Simulation summary

DFT-r2SCAN run on Sc3SbN (space group Pm-3m) finished: density = 5.14 g/cm³, energy above competing phases = 148 meV/atom, cohesive energy = 5.15 eV/atom, states at Fermi level = 0.79 per eV per atom
DFT-r2SCAN run on C1 Re3 U1 (space group Pm-3m) finished: density = 18.45 g/cm³, energy above competing phases = 122 meV/atom, cohesive energy = 7.16 eV/atom, states at Fermi level = 0.41 per eV per atom
DFT-r2SCAN run on Ho9 O28 Ta1 Ti6 (space group R-3m) finished: density = 7.60 g/cm³, energy above competing phases = 37 meV/atom
DFT-r2SCAN run on F6 Sc1 Tl3 (space group R-3) finished: density = 6.78 g/cm³, energy above competing phases = -1 meV/atom, cohesive energy = 4.42 eV/atom
DFT-r2SCAN run on Au2 Si2 Y1 (space group I4/mmm) finished: density = 9.74 g/cm³, energy above competing phases = 7 meV/atom, cohesive energy = 4.66 eV/atom, states at Fermi level = 0.23 per eV per atom
DFT-r2SCAN run on platinum disulfide (PtS2) (space group Pnnm) finished: density = 7.97 g/cm³, energy above competing phases = 249 meV/atom, cohesive energy = 4.06 eV/atom, states at Fermi level = 0.35 per eV per atom; vs measured: PtS2 (P-3m1): density 7.85 g/cm³ (300 K), cohesive energy 4.25 eV per atom (heats of formation)
DFT-r2SCAN run on F1 K1 Mg1 O4 S1 (space group P6_3) finished: density = 2.94 g/cm³, cohesive energy = 4.51 eV/atom
DFT-r2SCAN run on Al1 C2 Sc2 W1 (space group P6_3/mmc) finished: density = 6.32 g/cm³, cohesive energy = 6.34 eV/atom, states at Fermi level = 0.27 per eV per atom